At the r²SCAN+rVV10 level, a wurtzite-phase GaN (0001) layer between two grounded Mo-terminated MoN (0001) contacts (8 cation planes thick, NiAs-type MoN strained to fit the film, single domain, at the interface that the polarization points away from) (remark: not checked against measurements; an interface reacted) shows a N<sub>contacts</sub>/A for N(film)–Mo(electrode) of 26.6 per nm², a length of the shortest contact between nitrogen in the film and molybdenum in the electrode of 2.17 Å, an average N(film)–Mo(electrode) contact distance of 2.40 Å, a N<sub>contacts</sub>/A for Ga(film)–Mo(electrode) of 22.8 per nm², a length of the shortest contact between gallium in the film and molybdenum in the electrode of 2.80 Å and an average Ga(film)–Mo(electrode) contact distance of 3.01 Å.

According to r²SCAN+rVV10//rev-vdW-DF2, the reaction CH2C(CH)O* → CH2CO* + CH* on Ir(111) (remark: not checked against measurements) has a reaction energy with each species adsorbed separately of -0.99 eV.

At the r²SCAN + Boltzmann transport with a constant mean free path level, HfNiSi (space group Pnma) (r²SCAN meta-GGA geometry, axes labelled c, a, b from longest to shortest) (remark: this method missed its lab check; the bands' parts of the mean Hall coefficient nearly cancel, so unequal scattering could change even its sign) shows a Hall carrier concentration n<sub>H</sub> at 295 K (from the magnitude of the mean R<sub>H</sub>) of 0.176 ×10²² cm⁻³ and a μ<sub>Hall</sub>/ℓ (T = 295 K, MFP ℓ in nm) of 3.15 cm²/(V s).

At the RPBE//rev-vdW-DF2 level, the reaction TaH3(Cp)* → TaH2(Cp)* + H* on N-terminated ε-TaN(10-11) (remark: this method puts whole depositions too far uphill) shows a reaction energy with each species adsorbed separately of -0.54 eV.

According to DFT-r2SCAN, a Zn atom (neighbours O at 1.89, 1.98, 1.99 and 2.14 Å; H at 1.71 Å; nearest metal Zn at 2.77 Å; 1.71 Å from the defect) at interstitial H (charge 0; as H on metal; nearest metals Zn at 1.7 Å, Zn at 1.7 Å, Zn at 2.4 Å, Ga at 3.0 Å and Ga at 3.3 Å) in non-crystalline Ga-Zn oxide of metal composition Ga:Zn = 1:5 (remark: a learned potential made the glass; this form is never the stable one in HSE06) has an integrated s spin density within the atom's PAW sphere of -0.011 electrons, a p-electron spin moment of the atom within its PAW sphere of -0.011 electrons and a spin-up minus spin-down d occupation in the atom's PAW sphere of 0.100 electrons.

At the DFT-PBEsol level, ZrO<sub>2</sub>:Al,Ta (6.25 and 6.25 cat%, respectively) in the monoclinic P21/c phase (Zr<sub>28</sub>Al<sub>2</sub>Ta<sub>2</sub>O<sub>64</sub> SQS supercell, one configuration, matched to the polar phase's (001) plane at +2% biaxial strain, own lowest-energy orientation) (remark: not checked against measurements) shows a shortest pseudocubic lattice parameter of 5.102 Å, an intermediate pseudocubic lattice parameter of 5.112 Å and a maximum pseudocubic lattice parameter of 5.362 Å.

According to r²SCAN + transition-state theory with r²SCAN vibrations, TiSi<sub>2</sub> (space group Fddd) (at stoichiometry, cell setting with a < b < c) (remark: this method missed its lab check on diffusion in compounds; leaves out a mechanism that could be faster; a lower path may exist) has an E<sub>a</sub> of Si net-transport diffusivity (not tracer) at 300 °C, ∥ c of 2.73 eV, a base-10 logarithm of the net-transport diffusion coefficient of silicon along [001], as distinct from its tracer value, in cm²/s at 100 °C of -37.6, a base-10 logarithm of the net-transport diffusion coefficient of silicon along [001], as distinct from its tracer value, in cm²/s at 300 °C of -24.7, a base-10 logarithm of the net-transport diffusion coefficient of silicon along [001], as distinct from its tracer value, in cm²/s at 400 °C of -21.1, a pre-exponential factor of the net-transport (non-tracer) diffusion coefficient of Si along the c axis of 0.2 cm²/s and an activation volume for net-transport (non-tracer) diffusion of Si along the c axis of 0.38 atomic volumes.

According to ωB97X-D3(BJ), the addition OsO<sub>4</sub>(g) + H<sub>2</sub>(g) → OsH(O)<sub>3</sub>(OH)(g) has an Os Hirshfeld charge (first reactant) of 0.97 e, a d(H–H) of the reacting bond in the second reactant of 0.76 Å and a second-reactant H–H Mayer bond order for the bond that reacts of 1.00.

At the LDA on r²SCAN+rVV10 geometries level, an MFM capacitor at 0 V (ferroelectric: tetragonal P4mm BaTiO<sub>3</sub> (001), both electrodes: Pt (001)) (17 cation-containing layers, TiO<sub>2</sub> facing the electrodes, film at -3% equibiaxial strain, face-centred cubic Pt strained into registry with it, atomically abrupt, monodomain) (remark: the same calculation in r2SCAN+rVV10 missed its lab check; a band edge is near the Fermi level in r2SCAN+rVV10, so carriers may spill into the film; includes any change in the interface's bonding) shows a ΔΦ<sub>B</sub> for electrons (P away from electrode − P toward electrode) of 0.60 eV.

At the harmonic transition-state theory on optB88-vdW//rev-vdW-DF2 level, the reaction Ru(cyclo[CH2CHCHCHCHCH])(C6H6)* → Ru(C6H6)* + cyclo[CH2CHCHCHCHCH]* on Ru(10-11) (remark: the same calculation in rev-vdW-DF2 missed its lab check on barriers) shows a log10 of the forward rate constant in s⁻¹ at 200 °C of 10.2, a log10 of the forward rate constant in s⁻¹ at 300 °C of 10.7, a log10 of the forward rate constant in s⁻¹ at 400 °C of 11.1 and a log10 of the reverse rate constant in s⁻¹ at 300 °C, per site at unit coverages of 9.1.

According to detailed balance with unit sticking on r²SCAN+rVV10//rev-vdW-DF2, SiHF<sub>3</sub> on the silicon-terminated IrSi(011) surface, Miller index referred to axes b < a < c (remark: the same calculation in rev-vdW-DF2 missed its lab check on binding energies) has a log10 k<sub>des</sub> (s⁻¹) at 200 °C of 12.2, a log10 k<sub>des</sub> (s⁻¹) at 300 °C of 12.5 and a log10 k<sub>des</sub> (s⁻¹) at 400 °C of 12.8.

At the rev-vdW-DF2 level, WOCl<sub>3</sub> adsorbed on the W(110) surface (remark: this method missed its lab check) shows an adsorption energy, with more negative values meaning stronger binding of -5.07 eV and a formation energy referenced to solid W and gas-phase HCl, H<sub>2</sub>O and H<sub>2</sub> of -5.30 eV.